At the DFT (PBEsol) level, iron in Im-3m (in shear on (123) along [11-1], other stresses relaxed) shows a magnetic moment (per 1-atom cell, at 17.5% shear strain) of 2.19 μB, a magnetic moment (per 1-atom cell, at 19.5% shear strain) of 2.19 μB, a magnetic moment (per 1-atom cell, at 21% shear strain) of 2.2 μB, a magnetic moment (per 1-atom cell, at 21.9% shear strain) of 2.2 μB, a magnetic moment (per 1-atom cell, at 22.8% shear strain) of 2.2 μB and a magnetic moment (per 1-atom cell, at 24.5% shear strain) of 2.21 μB.
At the r2SCAN meta-GGA level, a periodically ordered alloy containing 1 Mn_In per 8 In lattice sites in indium(III) phosphide in F-43m (neutral In7MnP8 cell of symmetry F-43m, in tension along [111], other stresses relaxed) shows a magnetic moment (per 16-atom cell, at 12.5% tensile strain) of 4.11 μB, a magnetic moment (per 16-atom cell, at 15% tensile strain) of 4.14 μB, a magnetic moment (per 16-atom cell, at 17.5% tensile strain) of 4.16 μB, a magnetic moment (per 16-atom cell, at 20% tensile strain) of 4.17 μB and a magnetic moment (per 16-atom cell, at 22.5% tensile strain) of 4.26 μB.
At the DFT (PBEsol) level, trinickel aluminide in Pm-3m (L12 structure, in tension along [100], other stresses relaxed) (remark: past the first instability in PBEsol) shows a magnetic moment (per 4-atom cell, at 12.5% tensile strain) of 0.33 μB, a magnetic moment (per 4-atom cell, at 15% tensile strain) of 0.20 μB, a magnetic moment (per 4-atom cell, at 17.5% tensile strain) of 0.00 μB, a magnetic moment (per 4-atom cell, at 20% tensile strain) of 0.00 μB, a magnetic moment (per 4-atom cell, at 22.5% tensile strain) of 0.21 μB and a magnetic moment (per 4-atom cell, at 25% tensile strain) of 0.26 μB.